Simulation summary

| Compound | Case | Functional | Remark | Energy of segregation from the middle of the slab (negative if exothermic) [eV per Si] |
|---|---|---|---|---|
| isolated slab with 6 metal-atom layers built from bulk ferroelectric Pca21 ZrO2 in the (100) orientation | polar axis c, 1×2 cell, bare, doped with 1 Si for Zr per 51 Å² cell, dopants in the outermost cation layer | PBEsol on r2SCAN+rVV10 geometries | the same calculation in r2SCAN+rVV10 missed its lab check; includes the doped film's leaving its phase with the dopants in the middle | -0.462 |